Calculated properties

[PET-MAD-S 1.6 (machine-learned potential)] ZnSnSb₂ (space group I4̄2d, tetragonal), -0.8% uniaxial strain along [001]: lowest optical phonon at the zone centre (negative if imaginary) = 56.30 cm⁻¹
[bond-order (force field)] ordered Zn₀.₅Cd₀.₅Te (space group P4̄m2, tetragonal): lowest optical phonon at the zone centre (negative if imaginary) = 89.46 cm⁻¹
[r²SCAN] Ag2Sc2TeSe3 (space group Fmm2): lowest optical phonon at the zone centre (negative if imaginary) = 25.78 cm⁻¹
[SevenNet-l3i5 (machine-learned potential)] Au₄Co₅Sn₃ (space group P3m1, trigonal): lowest optical phonon at the zone centre (negative if imaginary) = 14.86 cm⁻¹